Calculated properties

AlBr2I/γ-TiAl(110) (Al-terminated) was studied in rev-vdW-DF2, where its smallest bond length between Al of the adsorbate and Ti of the surface equals 2.67 Å, its shortest bond between an Al atom of the adsorbate and an Al atom of the surface equals 2.79 Å, its smallest bond length between Br of the adsorbate and Al of the surface equals 2.54 Å, its smallest bond length between I of the adsorbate and Al of the surface equals 2.94 Å, its longest Al-Br bond length in the adsorbate equals 2.58 Å and its Al–I bond length in the adsorbate equals 2.69 Å.